Simulation summary

When the aqueous cleavage of the Si-H bond of Si(GeH3)3-H (a cluster model of SiGe) by NH2O⁻ (3 further explicit waters, etchant at 1 mol/L, associative path) is calculated with r²SCAN-D4/SMD//B3LYP-D4 (remark: this method missed its lab check), the maximum Gibbs energy rise from the reactants or any minimum to a later transition state at 25 °C is 67.4 kJ/mol and the log10(k_Eyring/s⁻¹) per bond at 25 °C with 1 mol/L etchant is 1.0.
We ran HSE06 on a defect pair of a Ga-on-Si substitution and a P-on-Si substitution in alpha-quartz SiO2 in P3221 (charge +1, spin 1/2, about C1 symmetry, nucleus: Si with 4 O at 1.59 to 1.69 Å, 1.69 Å from the atom with the most spin) (remark: HSE06, which gave the structure, may spread the hole too far; the isotropic part lacks core polarization) and found that its ²⁹Si HFC A_xx (principal value of smallest magnitude) is 27.9 MHz, its intermediate-magnitude principal value of the ²⁹Si hyperfine tensor is 29.3 MHz and its ²⁹Si HF tensor principal value A_ii (largest in magnitude) is 30.4 MHz.